crystal & space group & system & theory & heat of solution of K on Nb's site [eV] & heat of solution of K on Nb's site at saturation [eV] & change of volume by one atom of K on Nb's site [Å³] & binding energy of K on Nb's site with a vacancy [eV] \\
\hline
Nb2C (niobium subcarbide) & #164 & potassium dissolved at low concentration & r2SCAN meta-GGA & 6.48 & 6.48 & 6.3 & 1.12 \\